Computed values

SrC2N2O2 [#15]; PBEsol; conduction-band effective mass 0.64 m_e
HfTiSn2O8 [#121]; PBE; conduction-band effective mass 0.47 m_e
ZnCdSn4O6 [#8], biaxially strained by +0.75% in the (010) plane; PBE; conduction-band effective mass 0.80 m_e
Li2HfMoO6 [#146]; PBE (remark: doubtful); conduction-band effective mass 1.48 m_e
bismuth sulfide (Bi2S3), sheet, in the Bi2Se3 lattice; r2SCAN; conduction-band effective mass 0.20 m_e
NaLaSn2O6 [#44]; PBEsol; conduction-band effective mass 0.41 m_e
pyrite-type tin dioxide [#205]; PBE; conduction-band effective mass 0.11 m_e [lab value: SnO2 (P42/mnm): electron mass 0.3 m_e (density-of-states)]
HfSi3O8 [#3], (001) in-plane biaxial strain of +1.5%, no out-of-plane cell relaxation; PBE; conduction-band effective mass 0.46 m_e
Sc2In2AlN5 [R3m]; revPBE; conduction-band effective mass 0.42 m_e
Ba2BiTaO6 [#148], [1-100] axis strained by +2%, remaining dimensions unchanged; PBE (remark: doubtful: the cells may differ in a second way, such as a distortion that only some of them made, so their differences needn't come from the stated change); conduction-band effective mass 0.49 m_e
WMo3S6Se2 [Pm], +1% uniaxial strain along [010]; PBE+D3(BJ) (remark: doubtful); conduction-band effective mass 0.70 m_e
GaBN2 [#160]; PBEsol; conduction-band effective mass 0.43 m_e
Ga7AlP3As5 [#6]; PBEsol; conduction-band effective mass 0.07 m_e
brookite TiO2 [Pbca]; PBEsol; conduction-band effective mass 1.48 m_e [lab value: TiO2 (anatase, I41/amd): electron mass 1 m_e (single crystal)]
lead sesquioxide (Pb2O3) [#14]; r2SCAN (remark: doubtful); conduction-band effective mass 1.56 m_e
2H-tungsten diselenide; LDA; conduction-band effective mass 0.44 m_e
Sr2ZrSnO6 [#87]; PBEsol; conduction-band effective mass 0.51 m_e
Mg2Hg3STe4 [#8]; PBE (remark: doubtful: the gap is so narrow that the bands may be inverted); conduction-band effective mass 0.04 m_e
MgCdZn8Se10 [P3m1], +1.5% biaxial strain in the (10-10) plane; r2SCAN; conduction-band effective mass 0.13 m_e
HfZr3S8 [#215]; PBEsol; conduction-band effective mass 0.36 m_e
Mg3Hg3Se5S [#8]; PBE; conduction-band effective mass 0.05 m_e
PbCdCl4 [#10]; PBE; conduction-band effective mass 0.72 m_e
half-Heusler titanium cobalt antimonide; LDA+U+SOC; conduction-band effective mass 1.70 m_e
Mg2CdZn2O5 [#160], +1.5% uniaxial deformation along [0001]; r2SCAN; conduction-band effective mass 0.27 m_e
LaAlTa2S8 [#5]; mBJ; conduction-band effective mass 1.45 m_e
Al4TeSeS2 [#156], [11-20] axis strained by +3%, remaining dimensions unchanged; PBE+D3(BJ); conduction-band effective mass 0.59 m_e
Sb2S3 [R-3m]; PBE+D3(BJ) (remark: doubtful: the gap is so narrow that the bands may be inverted); conduction-band effective mass 0.17 m_e
NaLaHfSnO6 [#82], +1.6% uniaxial deformation along [110]; r2SCAN (remark: doubtful); conduction-band effective mass 0.85 m_e
Mg2SnSiN4 [Ama2]; PBEsol; conduction-band effective mass 0.21 m_e
CsCNS [#62], biaxially strained by +1% in the (001) plane; PBEsol; conduction-band effective mass 0.88 m_e
Sr2HfSnO6 [#225]; revTPSS; conduction-band effective mass 0.33 m_e
silica (SiO2) [#181]; PBEsol; conduction-band effective mass 0.52 m_e [lab value: SiO2 (amorphous): electron mass 0.5 m_e (film, tunnelling effective mass, thermally grown thin oxide, Fowler-Nordheim tunnelling)]